Q: What does HSE06 give for the carbon–carbon complex (C(O)–C(O)) in ordered Hf0.5Zr0.5O2 [Pc, monoclinic] (polar orthorhombic phase, Hf and Zr in alternate (001) planes, charge +1, spin 1/2, on the O site with 2 Hf and 2 Zr at a mean 2.19 Å and the O site with 2 Hf and 2 Zr at a mean 2.19 Å, about C1 symmetry, nucleus: O with 2 Hf at 2.11 to 2.24 Å and 2 Zr at 2.12 to 2.37 Å, 3.5 Å from the atom with the most spin) (remark: this charge is never the stable one)?
A: The p-projected spin magnetization within the atom's PAW sphere is 0.015 electrons.

Task: estimate the HSE06 result for the lithium–barium complex (Li(i)–Ba(Hf)) in monoclinic HfO2 (charge 0, spin 1/2, about C1 symmetry, nucleus: O with 1 Li at 1.96 Å, 2 Hf at 2.00 to 2.09 Å, 1 O at 2.06 Å and 1 Ba at 2.51 Å, 2.06 Å from the atom with the most spin) (remark: this charge is never the stable one).
Answer: p-projected spin magnetization within the atom's PAW sphere 0.312 electrons

Q: What does HSE06 give for Nb on Zr's site next to a vacancy of O in monoclinic ZrO2 [P21/c] (charge -1, spin 1, on the O site with 4 Zr at a mean 2.21 Å, about C1 symmetry, nucleus: O with 2 Zr at 2.01 to 2.09 Å and 1 Nb at 2.14 Å, 2.14 Å from the atom with the most spin)?
A: The p-projected spin magnetization within the atom's PAW sphere is 0.011 electrons.

Q: What does HSE06 give for rhodium substituting for silicon in β-Si3N4 (charge -2, spin 3/2, about Cs symmetry, nucleus: N with 2 Si at 1.65 Å and 1 Rh at 2.07 Å, 2.07 Å from the atom with the most spin)?
A: The p-projected spin magnetization within the atom's PAW sphere is 0.068 electrons.

Q: What does HSE06 give for Al on Ti's site next to F on O's site in rutile TiO2 [P42/mnm] (charge +1, spin 1/2, about C1 symmetry, nucleus: O with 1 Al at 1.94 Å and 2 Ti at 2.16 to 2.17 Å, with the most spin)?
A: The p-projected spin magnetization within the atom's PAW sphere is 0.706 electrons.

Q: What does HSE06 give for the vacancy–lithium complex (V(N)–Li(Al)) in wurtzite AlN (charge -2, spin 1/2, about Cs symmetry, nucleus: N with 4 Al at 1.86 to 1.94 Å, 4.79 Å from the atom with the most spin, mean of 2 alike)?
A: The p-projected spin magnetization within the atom's PAW sphere is 0.024 electrons.

Task: estimate the HSE06 result for the magnesium–magnesium complex (Mg(Ga)–Mg(Ga)) in monoclinic Ga2O3 (charge 0, spin 1, on the Ga site with 4 O at a mean 1.84 Å and the Ga site with 6 O at a mean 2.00 Å, about C1 symmetry, nucleus: O with 3 Ga at 1.87 to 2.02 Å, 3.96 Å from the atom with the most spin).
Answer: p-projected spin magnetization within the atom's PAW sphere 0.218 electrons

Q: What does HSE06 give for the oxygen–oxygen complex (O(i)–O(i)) in C-type Y2O3 (charge +1, spin 1/2, about C1 symmetry, nucleus: O with 4 Y at 2.27 to 2.32 Å, 2.68 Å from the atom with the most spin)?
A: The p-projected spin magnetization within the atom's PAW sphere is 0.024 electrons.

Q: What does HSE06 give for the silicon–oxygen complex (Si(B)–O(N)) in c-BN (charge +1, spin 1/2, about Cs symmetry, nucleus: N with 4 B at 1.51 to 1.57 Å, 1.51 Å from the atom with the most spin, mean of 2 alike) (remark: this charge is never the stable one)?
A: The p-projected spin magnetization within the atom's PAW sphere is 0.009 electrons.

Task: estimate the HSE06 result for As on Si's site next to Sn on Si's site in α-quartz SiO2 [P3221] (charge 0, spin 1/2, about C1 symmetry, nucleus: O with 1 Si at 1.63 Å and 1 As at 1.83 Å, 1.83 Å from the atom with the most spin) (remark: this charge is never the stable one).
Answer: p-projected spin magnetization within the atom's PAW sphere 0.183 electrons

Q: What does HSE06 give for the magnesium–hafnium complex (Mg(Al)–Hf(Al)) in corundum (Al2O3) (charge -1, spin 1/2, about C3 symmetry, nucleus: O with 2 Al at 1.82 Å, 1 Mg at 2.13 Å and 1 Hf at 2.14 Å, 2.14 Å from the atom with the most spin, mean of 3 alike)?
A: The p-projected spin magnetization within the atom's PAW sphere is 0.007 electrons.

Task: estimate the HSE06 result for Zn on In's site next to Zr on In's site in bixbyite In2O3 [Ia-3] (charge +1, spin 1/2, on the In site with 6 O at a mean 2.19 Å and the In site with 6 O at a mean 2.19 Å, about C1 symmetry, nucleus: O with 3 In at 2.17 to 2.27 Å, with the most spin).
Answer: p-projected spin magnetization within the atom's PAW sphere 0.672 electrons

Task: estimate the HSE06 result for platinum substituting for magnesium in MgO [Fm-3m, cubic] (charge -1, spin 1/2, about D4h symmetry, nucleus: O with 5 Mg at 1.89 to 2.08 Å, 2.45 Å from the atom with the most spin, mean of 2 alike).
Answer: p-projected spin magnetization within the atom's PAW sphere -0.011 electrons

Task: estimate the HSE06 result for the nitrogen–boron complex (N(O)–B(Si)) in sinoite (Si2N2O) (charge -1, spin 1/2, about C1 symmetry, nucleus: N with 1 B at 1.60 Å and 2 Si at 1.71 Å, 2.52 Å from the atom with the most spin).
Answer: p-projected spin magnetization within the atom's PAW sphere 0.026 electrons

Q: What does HSE06 give for cobalt substituting for tin in rutile SnO2 [P42/mnm, tetragonal] (charge -1, spin 2, about D2h symmetry, nucleus: O with 2 Sn at 2.03 to 2.04 Å and 1 Co at 2.04 Å, 2.04 Å from the atom with the most spin, mean of 4 alike)?
A: The p-projected spin magnetization within the atom's PAW sphere is 0.090 electrons.

Q: What does HSE06 give for F on N's site next to Li on Ga's site in wurtzite GaN [P63mc] (charge +1, spin 1/2, about Cs symmetry, nucleus: Li with 3 N at 1.92 to 2.37 Å and 1 F at 2.07 Å, part of the defect, 2.37 Å from the atom with the most spin)?
A: The p-projected spin magnetization within the atom's PAW sphere is 0.002 electrons.